HSE12 run on tetragonal Ta3HfW2 (P4/mmm) finished: lowest optical-branch frequency at the BZ center (negative for an imaginary mode) = 40.27 cm^-1
rVV10 run on monoclinic PtSiS3 (C2/m) finished: calculated lowest direct bandgap = 1.563 eV
PBEsol run on Al3PAsSb (C222) finished: bulk elastic modulus = 69 GPa
HSE06 run on orthorhombic Cd2HgZnSe3S (Pmm2), +2.4% biaxial strain in the (001) plane, other dimensions held finished: mean NN distance = 2.568 Å, shortest bond length from Hg to its first coordination sphere = 2.684 Å, maximum first-shell Hg–neighbour separation r_max = 2.709 Å
HSE06 run on chalcopyrite BeSiN2 (I-42d), -0.75% biaxial strain in the (100) plane finished: calculated lowest direct bandgap = 4.822 eV
PBEsol run on tetragonal TaRh2Ni (P4/mmm) finished: DOS within ~0.2 eV of EF = 0.842 states/eV per atom, mean Fermi velocity ⟨vF⟩ = 2.737 10⁵ m/s, polycrystalline shear modulus in the Voigt-Reuss-Hill approximation = 136.3 GPa, Young's modulus (Voigt–Reuss–Hill average) = 350.9 GPa, elastic modulus C11 = 403.4 GPa, elastic modulus C12 = 196.3 GPa
r2SCAN run on Heusler VRu2Ga finished: V/N = 13 Å³/atom
PET-MAD-S 1.6 (machine-learned potential) run on rhombohedral Zr4CN3 (R-3m), +4.5% shear strain between [0001] and [1-100] finished: strain energy = 12.96 meV atom⁻¹, τ_shear = 7.382 GPa
optPBE-vdW run on Ga3AsBi2 (P3m1) finished: V/N = 31 Å³/atom
r²SCAN+rVV10 run on CdHgTe2 (R3m) finished: calculated bandgap energy = 0.2 eV
BEEF-vdW run on tetragonal Pb4SSe2Te (P4/mmm) finished: calculated bandgap energy = 0.4 eV
LDA run on hexagonal SrCaNBr (P6_3mc) (remark: doubtful) finished: directional harmonic mean hole mass ⟨1/mh*⟩⁻¹ = 2.723 m₀